Calculated properties

With PBEsol, we obtain for a (0001) slab of Hf<sub>3</sub>O [R-3c] an E<sub>vac</sub> − E<sub>F</sub> of 4.28 eV.

Calculations on Pr<sub>6</sub>MoO<sub>12</sub> [R-3] with r2SCAN (remark: 4f moments left out) yield a magnetization M of 0.00 μB per atom.

Calculations on Rh<sub>3</sub>HgPbS<sub>2</sub> [R-3m] (gap: HSE06) with r2SCAN, with independent particles yield a thickness for OD 3 at 193 nm of 69 nm, a refractive index n of the film at 193 nm of 1.56 and an Im(ñ) of the film at 193 nm of 1.57.

With r2SCAN+rVV10, for the best-conducting or the mean polarisation, we obtain for Pd<sub>3</sub>Se<sub>2</sub> [R32] (remark: above a zero of ε1 at 0.48 eV that is too damped to count) a lowest plasmon energy (best-conducting or mean polarization) of 17.05 eV.

With r2SCAN, we obtain for a (11-22) slab of SrPtSi [P-6m2] an E<sub>vac</sub> − E<sub>F</sub> of 3.36 eV.

With r2SCAN+rVV10, we obtain for rocksalt calcium polonide a maximum acousto-optic figure of merit M<sub>2</sub> for longitudinal waves of 9.00 10⁻¹⁵ s³/kg, a largest Brillouin scattering figure of merit n⁷p²/ρv of 262.8 10⁻⁹ m² s/kg and a maximum stress-optic coefficient of 8.30 per TPa.

Calculations on TaSbO4 [P-1] with r2SCAN yield a density of 7.33 g/cc, a ΔE vs. competing phases of 46 meV atom⁻¹ and an E<sub>coh</sub> of 5.99 eV atom⁻¹. In the lab, TaSbO4 (stibiotantalite, Pna21) shows a density of 7.583 g/cm³ (synthetic, calculated from X-ray cell).

Calculations on a (010) slab of Sr<sub>2</sub>GeS<sub>4</sub> [P2<sub>1</sub>/m] with r2SCAN yield a surface energy σ of 0.36 J/m^2.